Calculated properties

Crystal & Space group & System & Method & Result \\
\hline
Mg$_{2}$Cd$_{2}$Te$_{3}$Se & C2, no. 5 & - & DFT (PBEsol) & average volume per atom 32.0 Å3/atom \\
Zr$_{3}$Ti$_{4}$PdSi$_{8}$ & Pm, no. 6 & - & MACE-MPA-0 (machine-learned potential) & formation energy per atom -0.72 eV per atom \\
SnGe$_{4}$STe$_{4}$ & R3m, no. 160 & (11-20) facet, 4.2-Å-thick slab & DFT (PBE) & E$_{vac}$ − E$_{VBM}$ 4.71 eV \\
zinc-blende cadmium(II) telluride & - & - & PET-OMAD-S+D3(BJ) (machine-learned potential) & highest phonon frequency at q = 0 for the cell used in the calculation 161.2 cm^-1 \\
AgAlSSe & Cc, no. 9 & - & r2SCAN meta-GGA & computed lowest direct band-gap energy E$_{dir}$ 2.057 eV \\
chalcopyrite magnesium silicon diphosphide & I-42d, no. 122 & - & PET-OMat-S (machine-learned potential) & bulk modulus B$_{0}$ 70 GPa \\
2H-moly disulfide & P6$_{3}$/mmc, no. 194 & neutral molybdenum vacancy defect (VMo), S-rich case, periodic cell with 24 atoms & PBE+D3(BJ) & E$_{f}$ 3.91 eV \\
cristobalite-type germanium(IV) oxide & P4$_{1}$2$_{1}$2, no. 92 & (001) facet, 10.8-Å-thick slab & r2SCAN meta-GGA & E$_{vac}$ − E$_{VBM}$ 8.33 eV \\